Ga<sub>8</sub>Te<sub>4</sub>Se<sub>3</sub>S (P1) by HSE06+D3(BJ) -> computed max. energy gap near E<sub>F</sub> 0.800 eV, computed E<sub>LUMO</sub> − E<sub>HOMO</sub> 0.800 eV